DFT results

LaZnAl₃ (space group I4̄m2) by r2SCAN meta-GGA → nearest-neighbour Al–Al distance 2.56 Å, nearest-neighbour Zn–Al distance 2.61 Å, nearest-neighbour La–Al distance 3.33 Å